Computed values

formula	space group	functional	result
TlReCl4	P-1	r²SCAN+rVV10	mean Bader basin volume (Tl) 30.3 Å³; mean Bader basin volume (Re) 15.1 Å³; mean Bader basin volume (Cl) 27.6 Å³
ordered RbNaPSe3	C2/m	r²SCAN+rVV10	mean Bader basin volume (Rb) 29.1 Å³; mean Bader basin volume (Na) 9.7 Å³; mean Bader basin volume (P) 15.1 Å³; mean Bader basin volume (Se) 39.6 Å³
Ba3Br5Cl	C2/c	r²SCAN+rVV10	mean Bader basin volume (Ba) 27.5 Å³; mean Bader basin volume (Br) 39.6 Å³; mean Bader basin volume (Cl) 35.0 Å³
Na6CeO5	I4mm	DFT (r2SCAN)	mean Bader basin volume (Na) 8.9 Å³; mean Bader basin volume (Ce) 17.4 Å³; mean Bader basin volume (O) 19.7 Å³
Ti5GaGe3	P6_3/mcm	DFT (r2SCAN)	mean Bader basin volume (Ti) 11.2 Å³; mean Bader basin volume (Ge) 22.4 Å³; mean Bader basin volume (Ga) 17.3 Å³
Zr2Co2In	Cmmm	DFT (r2SCAN)	mean Bader basin volume (Zr) 15.2 Å³; mean Bader basin volume (Co) 16.2 Å³; mean Bader basin volume (In) 25.8 Å³
Mg2Ga7	P-31m	DFT (r2SCAN)	mean Bader basin volume (Mg) 7.0 Å³; mean Bader basin volume (Ga) 22.1 Å³
C4H11NO4	Pca21	r²SCAN+rVV10	mean Bader basin volume (C) 7.8 Å³; mean Bader basin volume (H) 4.7 Å³; mean Bader basin volume (O) 16.1 Å³; mean Bader basin volume (N) 8.6 Å³
Li8TcO6	R-3	DFT (r2SCAN)	mean Bader basin volume (Li) 2.8 Å³; mean Bader basin volume (Tc) 10.8 Å³; mean Bader basin volume (O) 15.4 Å³
NiAl2GeO6	R3	r²SCAN+U	mean Bader basin volume (Ni) 8.5 Å³; mean Bader basin volume (Al) 3.2 Å³; mean Bader basin volume (Ge) 6.2 Å³; mean Bader basin volume (O) 11.5 Å³
La4CoTe	C2/c	DFT (r2SCAN)	mean Bader basin volume (La) 32.2 Å³; mean Bader basin volume (Co) 24.1 Å³; mean Bader basin volume (Te) 42.0 Å³
SrSnO3	R-3	DFT (r2SCAN)	mean Bader basin volume (Sr) 16.9 Å³; mean Bader basin volume (Sn) 10.5 Å³; mean Bader basin volume (O) 15.4 Å³
Sc5Co4Rh	P4/mmm	DFT (r2SCAN)	mean Bader basin volume (Sc) 10.6 Å³; mean Bader basin volume (Co) 20.2 Å³; mean Bader basin volume (Rh) 23.1 Å³
LiRhCd2	Fm-3m	DFT (r2SCAN)	mean Bader basin volume (Li) 3.5 Å³; mean Bader basin volume (Rh) 21.7 Å³; mean Bader basin volume (Cd) 20.5 Å³
Fr2RbGdF6	Fm-3m	DFT (r2SCAN)	mean Bader basin volume (Fr) 42.9 Å³; mean Bader basin volume (Rb) 24.2 Å³; mean Bader basin volume (Gd) 14.4 Å³; mean Bader basin volume (F) 18.3 Å³
La2Cu7Zn2Al	P2/m	DFT (r2SCAN)	mean Bader basin volume (La) 21.5 Å³; mean Bader basin volume (Cu) 15.5 Å³; mean Bader basin volume (Zn) 16.1 Å³; mean Bader basin volume (Al) 12.3 Å³